Calculated properties

rhombohedral TaSe2 [R-3m], under biaxial strain of +3% in the (0001) plane, other dimensions fixed by optB88-vdW -> density of states within about 0.2 eV of the Fermi level 0.678 states/eV per atom, mean Fermi velocity 4.095 10⁵ m/s, energy relative to the unstrained cell 19.30 meV/atom, mean in-plane stress, positive in tension 4.090 GPa
MgIrNi2C [P4/mmm] by DFT-HSE06 -> density of states within about 0.2 eV of the Fermi level 0.316 states/eV per atom